{"compound": "Si2TaTi", "space_group": "Pmmm", "method": "PET-OMat-S (machine-learned potential)", "min. optical phonon freq. at Γ (imag. as negative) [cm⁻¹]": -58.51}
{"compound": "cubic perovskite O3PbZr", "system": "at 6 GPa", "method": "PBEsol", "min. optical phonon freq. at Γ (imag. as negative) [cm⁻¹]": -138.4}